| crystal | system | theory | remark | thermodynamic threshold (T = 0 K) [eV] |
|---|---|---|---|---|
| gas-phase dissociative electron attachment e⁻ + BMe3(thf) → BMe2(thf)⁻ (as loosely held pieces) + CH3 | thf: tetrahydrofuran | B2GP-PLYP-D3(BJ)//ωB97X-D3(BJ) | not checked against measurements | 4.38 |
| gas-phase dissociative ionization e⁻ + Co(iPr-amd)2 → Co(iPr-amd)⁺ + iPr-amd + 2 e⁻ | iPr-amd: N,N'-diisopropylacetamidinato | B2GP-PLYP-D3(BJ)//ωB97X-D3(BJ) | not checked against measurements | 10.25 |
| gas-phase dissociative ionization e⁻ + VO(OEt)3 → VO(OEt)2⁺ + OEt + 2 e⁻ | - | PBE0-D3(BJ)//ωB97X-D3(BJ) | not checked against measurements; a structure keeps a stray imaginary mode | 11.37 |
| the gas-phase dissociative electron attachment e⁻ + Ti(tBu)(OMe)3 → Ti(OMe)3⁻ + tBu | - | B2GP-PLYP-D3(BJ)//ωB97X-D3(BJ) | not checked against measurements | 2.24 |